DFT results

- rhombohedral Pm3S8Tl4Y (R-3m): r2SCAN+rVV10 energy separation between the two highest valence bands 0.65 eV
- TlCrS2 (R3m): r2SCAN meta-GGA CBM effective mass 0.50 m0